Computed values

When D019 Ni3Sn is calculated with PBEsol, the lowest optical-branch frequency at the BZ center (negative for an imaginary mode) is 103.2 cm⁻¹.
We ran HSE06 on AgGaSTe in I212121 and found that its ΔH_f is -0.49 eV/atom.